Calculated properties

Task: estimate the rev-vdW-DF2 result for a supported Mo_2 cluster on bare m-WO3(001) (lowest-energy structure found, unreacted with the surface) (remark: the same calculation in r2SCAN+rVV10 missed its lab check; an atom lies within the surface; may include a change of the surface itself; rests on an intact structure that is metastable against reacting with the surface).
Answer: binding energy per atom relative to isolated adatoms (positive = bound) -0.27 eV and detachment energy of one atom to an isolated adatom -0.54 eV

Q: What does LAK + defect scattering theory give for off-center substitutional O at the Ru site in Ru2Si (Pnma, #62) (Ru site, Wyckoff 4c, nearest neighbor Si, dNN = 2.44 Å) (remark: not checked against measurements)?
A: The isotropic average of the dilute-limit defect resistivity per at.% is 58.6 μΩ cm per at.%.

Task: estimate the HSE06 ΔSCF on r²SCAN geometries result for amorphous In-Ga-Zn oxide (In:Ga:Zn = 4:1:1) (defect-free, quenched sample 7) (remark: such values missed their lab check; a learned potential made the glass).
Answer: change in the mean O 1s − In 3d binding energy difference relative to crystalline In2O3 -0.02 eV, change in the average O 1s − Ga 2p binding energy difference relative to crystalline β-Ga2O3 -0.56 eV and change in the mean O 1s − Zn 2p binding energy difference relative to crystalline ZnO -0.42 eV

Q: What does HSE06+D3(BJ)//r²SCAN+rVV10 give for one Bi adatom on unpassivated Si(100) with buckled Si–Si dimers in a p(2×2) arrangement (adsorbed without reacting with the surface) (remark: the same calculation in r2SCAN+rVV10 missed its lab check)?
A: The adatom adsorption energy vs. free atom, sign chosen so that positive means bound is 2.84 eV.

Task: estimate the rev-vdW-DF2 result for TaHCp2 adsorbed on N-terminated ε-TaN(10-11) (remark: an adsorbate's ring lies on the surface, and has nearly left its metal; some starts fell apart, so it may be short-lived).
Answer: length of the longest Ta-H bond within the adsorbed species 2.02 Å

Task: estimate the r²SCAN+rVV10 result for tetragonal (P42/nmc) Hf0.5Zr0.5O2 with Sn on 6.25% of the cation sites (clamped to the polar phase's (111) plane at +2% biaxial strain, in its own lowest orientation, one quasi-random Hf15Zr15Sn2O64 cell) (remark: not checked against measurements; the tetragonal cell is distorted, and is tetragonal only on average).
Answer: pseudocubic short-axis length 5.088 Å, intermediate axis length of the pseudocubic unit cell 5.100 Å and largest pseudocubic lattice parameter 5.242 Å

Q: What does r²SCAN with a full core hole give for an O atom (neighbours Ga at 1.87 Å (which has 4 O), In at 2.07 Å (5 O), In at 2.24 Å (6 O); 1.81 Å from the defect) at an O vacancy (charge +2; the missing O was bonded to 2 In and 1 Ga; nearest metals Ga at 2.1 Å, In at 2.3 Å, In at 3.2 Å, In at 3.2 Å and Zn at 4.0 Å) in amorphous InGaZnO4 of low density (4.75 g/cm³) (remark: such values missed their lab check; a learned potential made the glass; includes a lasting rearrangement of the glass)?
A: The O K-edge NEXAFS onset shift referenced to the same atom without the defect is 0.42 eV and the change in oxygen K-edge X-ray absorption centroid energy from that of the same atom without the defect is 0.13 eV.

Task: estimate the rev-vdW-DF2 result for AlH3Cl adsorbed on Al/Cu-terminated θ-CuAl2(101) (remark: some starts fell apart, so it may be short-lived).
Answer: q_Bader(ads) -0.77 e, change in work function due to adsorption of one adsorbate per 1.41 nm² 0.06 eV and highest harmonic vibrational frequency of the adsorbate 1913 cm⁻¹

Task: estimate the PBEsol ΔSCF on HSE06 geometries result for an O atom (bonded to 2 Si at 1.62 to 1.69 Å with an angle of 140°; 3.4 Å from the defect's centre; 1.0 Å into the amorphous SiO2 from the Si/SiO2 interface at the channel's upper face) at a Si dangling bond (backed by three Si) (charge -1; 0.2 Å into the Si from the Si/SiO2 interface at the channel's upper face) in a stack of Si(001)/SiO2/ZrO2 stack (remark: atoms' shifts narrowly missed their lab check; one small model of the interface).
Answer: O 1s core-level shift relative to the mean binding energy inside the defect-free amorphous SiO2 on the channel's upper face -1.07 eV, initial-state part of the O 1s shift relative to the mean line inside the amorphous SiO2 on the channel's upper face without the defect -0.35 eV and final-state ΔEB of O 1s relative to the mean line in amorphous SiO2 on the channel's upper surface without the defect -0.72 eV

Q: What does HSE06 on r²SCAN geometries give for an O atom (bonded to 4 Zn; 3.24 Å from the defect) at interstitial H (charge -1; as H on metal; nearest metals Zn at 1.7 Å, Zn at 1.8 Å, Zn at 2.2 Å, Zn at 2.7 Å and Zn at 2.7 Å) in amorphous oxide of In and Zn in the atomic ratio 1:5 (remark: such values missed their lab check; a learned potential made the glass; usually not the lowest form at this charge)?
A: The C_Q(¹⁷O) is -1.74 MHz.

Task: estimate the result of a mean-field microkinetic model on r²SCAN+rVV10//rev-vdW-DF2 (worse than guessing on published processes) for thermal ALD of Mo on Mo(321) from Mo(CH2CHCH2)Cp(CO)2, then H2O (doses: 10 Pa for 2 s then 100 Pa for 10 s, with 5 s purges) (remark: this model missed its lab check; every site acts as a step edge in the model; the precursor already loosens a ligand as it lands; the model has no sink for the precursor's carbon, so any that stays limits growth; saturation is unsure, as dense layers rebuild the surface; no growth of Mo, with solid C favoured; that may be false, as this functional puts deposition too far uphill).
Answer: net Mo growth per cycle at 200 °C 0.056 atoms/nm²

Task: estimate the r²SCAN+rVV10 result for the reaction In* + F* + NH3(g) → In(NH2)* + HF(g) at a top In atom (originally bonded to 3 O and 3 F) on fluorine-terminated bixbyite-type In2O3(111) with a F surface density of 3.4 nm⁻² (1.78 nm² supercell) (remark: not checked against measurements).
Answer: ligand-uptake reaction energy 0.61 eV

Task: estimate the PBEsol on HSE06 geometries result for the germanium-zinc pair (GeAl–ZnAl) in wurtzite aluminum nitride (charge +1, spin 1/2, about C1 symmetry, nucleus: N with 3 Al at 1.84 to 1.89 Å and 1 Zn at 1.96 Å, 3.29 Å from the atom with the most spin).
Answer: ¹⁴N isotropic hyperfine coupling constant 1.39 MHz, ¹⁴N dipolar HFCC A_dip (A∥ = A_iso + 2A_dip) 3.39 MHz, ¹⁴N quadrupole coupling constant e²qQ/h 1.03 MHz and ∫(ρ↑ − ρ↓) dV over the atom's Voronoi cell 0.067 electrons

Task: estimate the rev-vdW-DF2//r²SCAN+rVV10 result for restructured C54 TiSi2(001) with 11.5 O nm⁻² adsorbed on the initially bare surface (1.57 nm² supercell) (remark: a rebuilt layer, which a real surface needn't reach; r2SCAN+rVV10's magnetism here may be an artefact).
Answer: Φ 4.67 eV and change in work function from the unmodified surface 0.08 eV

Q: What does G0W0@ωB97X-D3(BJ)//ωB97X-D3(BJ) give for gaseous IrCp(cod) (name: (1,5-cyclooctadiene)(cyclopentadienyl)iridium) (remark: not checked against measurements)?
A: The negative of the energy of occupied level 1 relative to vacuum, counted from the highest, degenerate levels grouped is 7.2 eV, the negative of the energy of occupied level 2 relative to vacuum, counted from the highest, degenerate levels grouped is 7.6 eV, the negative of the energy of occupied level 3 relative to vacuum, counted from the highest, degenerate levels grouped is 7.9 eV, the negative of the energy of occupied level 4 relative to vacuum, counted from the highest, degenerate levels grouped is 8.7 eV, the negative of the energy of occupied level 5 relative to vacuum, counted from the highest, degenerate levels grouped is 8.8 eV and the negative of the energy of occupied level 6 relative to vacuum, counted from the highest, degenerate levels grouped is 9.6 eV.

Q: What does rev-vdW-DF2 on r²SCAN+rVV10 geometries give for one He atom in amorphous phase of GeO2 (at one cell's bottleneck, in a ring of 7 Ge and 7 O atoms, centred 2.27 Å from the nearest atom of the undisturbed glass, closest contact He to O 2.55 Å) (remark: not checked against measurements; a learned potential made the glass)?
A: The activation energy for permeation, from the gas phase to the top of the easiest path through the glass is 0.14 eV and the overall diffusion barrier along the optimal minimum-energy path (MEP) through the glass, referenced to the lowest-energy site is 0.20 eV.

Q: What does B3LYP-D4/C-PCM give for the second saddle point on the aqueous H2O2 oxidation pathway of the Ge-Sn bond of GeF3-SnH3, a cluster model of GeSn (3 further explicit waters, etchant at 1 mol/L, multistep oxidation; at this point: Sn-O forms, Ge-Sn breaks and Ge-O breaks)?
A: The germanium–tin separation along the bond to the leaving group is 3.033 Å and the abs(ν_imag) is 143 cm⁻¹.

Q: What does harmonic transition-state theory on RPBE//rev-vdW-DF2 give for the reaction Ir(EtCp)(CO)2* → Ir(cyclo[C(CHCH3)CHCHCHCH])(CO)2* + H* on Ir(111) precovered with 5.6 NH per nm² (supercell area of 1.61 nm²) (remark: the layer rearranges into a higher form than its reference, and a lower one may exist; an adsorbate's ring lies on the surface, and has nearly left its metal; the layer has a lower arrangement that the search missed; the search may have missed a lower arrangement of the layer; may be too fast, as any rise to the separated fragments isn't counted)?
A: The log10 of the forward rate coefficient in s⁻¹ at 200 °C is 5.0, the log10 of the forward rate coefficient in s⁻¹ at 300 °C is 6.4 and the log10 of the forward rate coefficient in s⁻¹ at 400 °C is 7.4.

Q: What does transition-state theory with Eckart tunneling on PW6B95-D3(BJ)//ωB97X-D3(BJ) give for the gas-phase protolysis Ir(acac)3 + HI → Ir(acac)2I + Hacac (Hacac: acetylacetone (enol), acac: acetylacetonate) (remark: the same calculation in ωB97M-V missed its lab check on rates)?
A: The log₁₀ of the second-order rate constant (cm³ molecule⁻¹ s⁻¹) in the infinite-pressure limit at 100 °C is -26.2, the log₁₀ of the second-order rate constant (cm³ molecule⁻¹ s⁻¹) in the infinite-pressure limit at 200 °C is -23.4, the log₁₀ of the second-order rate constant (cm³ molecule⁻¹ s⁻¹) in the infinite-pressure limit at 300 °C is -21.6 and the log₁₀ of the second-order rate constant (cm³ molecule⁻¹ s⁻¹) in the infinite-pressure limit at 400 °C is -20.3.

Q: What does RPBE//rev-vdW-DF2 give for an atom of chlorine bound to the silicon-terminated (110) face of Mo3Si already covered with 3.7 N(CH3)2 units per square nanometer (supercell area of 1.35 nm²) (remark: the same calculation in rev-vdW-DF2 missed its lab check on clean surfaces; the layer rearranges into a higher form than its reference, and a lower one may exist; the search may have missed a lower arrangement of the layer)?
A: The ΔE_ads (negative for stable adsorption) is -2.46 eV and the adsorption energy relative to that on the clean surface (positive = destabilized) is 0.42 eV.

Task: estimate the LAK on r²SCAN geometries result for an O atom (bonded to 1 In, 1 Ga and 1 Zn; 2.82 Å from the defect) at an O vacancy with one H 3.4 Å away (charge -1; as H on metal; the missing O was bonded to 2 In, 1 Ga and 1 Zn; the metals nearest to the vacant site are In at 1.9 Å, In at 1.9 Å, In at 2.5 Å, Zn at 2.5 Å and Ga at 3.3 Å) in amorphous In-Ga-Zn-O (In:Ga:Zn = 3:1:1) (remark: such values missed their lab check; a learned potential made the glass; metals trap two of the electrons, and in HSE06 such forms are almost never as stable as charge +1).
Answer: C_Q(¹⁷O) 3.85 MHz

Task: estimate the ωB97M-V/SMD//B3LYP-D4 with 12 explicit outer waters result for the reaction [MoO(OH)3(H2O)] + C5H8O2 ⇌ [MoO(C5H7O2)(OH)2(H2O)] + H2O in aqueous solution (ligand, in any protonation state: acetylacetonate) (remark: not checked against measurements, and ωB97M-V/SMD's mean absolute error on binding constants is 2.5 log units).
Answer: decadic logarithm of Keq at 25 °C 4.1 and ΔG° of reaction at 25 °C -23.2 kJ mol⁻¹

Q: What does optB88-vdW//rev-vdW-DF2 give for the reaction SiH(CH3)3* → Si(CH3)3* + H* on Ru(0001) precovered with 1.3 hfac per nm² (1.59 nm² cell, hfac: hexafluoroacetylacetonate) (remark: the same calculation in rev-vdW-DF2 missed its lab check on clean surfaces' barriers; an adsorbed state may be short-lived; it may split as it lands; no saddle was found on the path)?
A: The forward barrier on the proposed reaction coordinate, measured from the adsorbed reactant is 0.00 eV.

Task: estimate the r²SCAN on r²SCAN+rVV10 geometries result for an O atom (in C4H12NO3Si; bonded to 2 O; accepting an H bond from O) of the adsorbed product of the step O-SiH2(NHtBu)* + O3 → O-SiH(NHtBu)(OOOH)* (earlier: SiH2(NHtBu)2 binds at O-H and loses NHtBu as tBuNH2) on silanol-terminated SiO2 (α-cristobalite, (101) face) with 4.9 single ≡Si–OH sites per nm² (adsorbed at an areal density of 0.61/nm²) (remark: the product may have lower forms).
Answer: ground-state Bader charge of O -0.06 e

Task: estimate the r²SCAN-D4/SMD//B3LYP-D4 with no outer waters result for the aqueous equilibrium [Bi(C2H3O2)(H2O)6]²⁺ + C2H3O2⁻ ⇌ [Bi(C2H3O2)2(H2O)5]⁺ + H2O (ligand, in any protonation state: acetate) (remark: the same calculation in ωB97M-V/SMD missed its lab check; the method's mean absolute error on like measurements is 10.1 log units).
Answer: log10 of the stability constant at 25 °C 8.8

Q: What does harmonic transition-state theory on optB88-vdW//rev-vdW-DF2 give for the dissociation of adsorbed Rh(CO)2 into adsorbed Rh(CO) and CO on mixed Al/Rh-terminated RhAl(110) precovered with 11.9 aluminum atoms per nm² (supercell area of 1.01 nm²) (remark: the same calculation in rev-vdW-DF2 missed its lab check on clean surfaces' barriers; the barrier may be too high, as the path starts above the reactants' lowest state)?
A: The log10 of the forward rate coefficient in s⁻¹ at 200 °C is 5.1, the log10 of the forward rate coefficient in s⁻¹ at 300 °C is 6.3 and the log10 of the forward rate coefficient in s⁻¹ at 400 °C is 7.2.

Q: What does r²SCAN give for an O atom (bonded to 4 In; 3.95 Å from the defect) at interstitial H (charge -1; as a hydroxyl; nearest metals Ga at 2.3 Å, Zn at 2.5 Å, In at 2.6 Å, Ga at 3.1 Å and In at 3.1 Å) in amorphous In-Ga-Zn oxide (In:Ga:Zn = 2:3:1) (remark: such values missed their lab check; a learned potential made the glass; metals trap two of the electrons, and in HSE06 such forms are almost never as stable as charge +1; includes a lasting rearrangement of the glass; the sign means little, as η is near 1)?
A: The C_Q(¹⁷O) is 3.38 MHz and the quadrupolar asymmetry is 0.92.

Task: estimate the r²SCAN result for Ge on Zn's site in zinc-blende ZnS (F-43m) (net spin 1 μB at charge +1 and 0 μB at charge 0) (remark: this method missed its lab check).
Answer: (+1/0) defect level above the top of the valence band 1.21 eV and (+1/0) defect level below the bottom of the conduction band 1.50 eV

Task: estimate the r²SCAN+rVV10 result for polar orthorhombic ZrO2 (space group Pca2_1) with 3.12% of the cations replaced by Al and 3.12% by V (stress-free, one Zr30AlVO64 SQS, homogeneous ferroelectric reversal along the tetragonal-mediated path) (remark: this method missed its lab check; real films switch at far lower fields).
Answer: intrinsic switching field from the maximum slope of the energy path, forward 8.5 MV/cm and Ec (intrinsic, max. path slope, backward) 6.5 MV/cm

Q: What does RPBE on r²SCAN geometries give for substitutional Pd on the Ta site in amorphous Ni50Ta50 (averaged over sites) (remark: not checked against measurements; a learned potential made the glass; only 2 sites gave a value; sites were chosen for an easy hop of the host's atom)?
A: The dopant–vacancy pair binding energy, adjacent Ta vacancy, positive if attractive is -0.15 eV and the Em into a neighbouring V_Ta is 0.36 eV.

Q: What does PBEsol on HSE06 geometries give for the lanthanum-titanium pair (LaHf–TiHf) in HZO (Pc, #7) (polar orthorhombic phase, Hf and Zr in alternate (001) planes, charge 0, spin 1/2, about C1 symmetry, nucleus: Ti with 7 O at 1.86 to 2.40 Å, part of the defect, 2.16 Å from the atom with the most spin) (remark: not checked against measurements; a lower, rearranged state exists)?
A: The e²qQ/h of ⁴⁷Ti is 37.8 MHz.

Task: estimate the PBEsol + non-self-consistent spin-orbit coupling on rescaled r²SCAN geometries result for a free-standing 2.45 nm thick (0001) film of Ta2N (P-3m1) (15 atomic layers, both faces Ta-terminated and cut 1.26 Å above the next N layer, 300 K, current along [1-100]) (remark: not checked against measurements).
Answer: G_ball/W 16.1 G₀/nm, specific ballistic conductance Gb/A 0.511 ×10¹⁵ S/m², (G_bal/A)/(G_bal/A)_bulk 0.775 and CRTA conductivity divided by the bulk value at identical τ 0.638